First-principles data

| Compound | Space group | Case | Theory | Remark | ²⁹Si Fermi contact term [MHz] | Silicon-29 dipolar hyperfine coupling constant (A∥ − A_iso)/2 [MHz] |
|---|---|---|---|---|---|---|
| β-Si3N4 | - | tantalum in an interstitial position, charge +2, spin 3/2, about S6 symmetry, nucleus: Si with 4 N at 1.72 to 1.79 Å, 3.47 Å from the atom with the most spin, mean of 6 alike | hybrid DFT (HSE06) | the isotropic part lacks core polarization | -8.11 | -0.48 |
| diamond cubic Si | - | substitutional aluminum impurity complexed with nickel in an interstitial position, charge 0, spin 1/2, about Cs symmetry, nucleus: Si with 4 Si at 2.36 Å, 5.88 Å from the atom with the most spin, mean of 2 alike | hybrid DFT (HSE06) | the isotropic part lacks core polarization | -11.1 | -2.04 |
| 4H-SiC | P63mc | vacancy of Si, 4H polytype, charge -1, spin 3/2, on the hexagonal site of Si, about C3v symmetry, nucleus: Si with 4 C at 1.83 to 1.91 Å, 1.83 Å from the atom with the most spin, mean of 9 alike | DD-PBE0 on HSE06 geometries | the isotropic part lacks core polarization | 8.08 | -0.23 |
| zinc-blende SiGe | F-43m | B on Ge's site next to interstitial H, an ordered alloy, charge -1, spin 1/2, about C3v symmetry, nucleus: Si with 1 B at 2.05 Å and 3 Ge at 2.40 to 2.44 Å, 4.05 Å from the atom with the most spin, mean of 3 alike | PBEsol on HSE06 geometries | this charge is never the stable one; probably depends on the cell's size; the isotropic part lacks core polarization | 3.93 | -0.42 |
| low quartz (SiO2) | - | tin incorporated on the silicon sublattice complexed with an oxygen vacancy, charge -1, spin 1/2, about C1 symmetry, nucleus: Si with 3 O at 1.63 to 1.64 Å, 2.7 Å from the atom with the most spin | hybrid DFT (HSE06) | the isotropic part lacks core polarization | -816 | -30.9 |
| Si2N2O | Cmc21 | F on O's site next to a vacancy of Si, charge -2, spin 1/2, about C1 symmetry, nucleus: Si with 3 N at 1.63 to 1.79 Å and 1 O at 1.66 Å, 4.46 Å from the atom with the most spin | PBEsol on HSE06 geometries | the isotropic part lacks core polarization | -13.3 | -1.83 |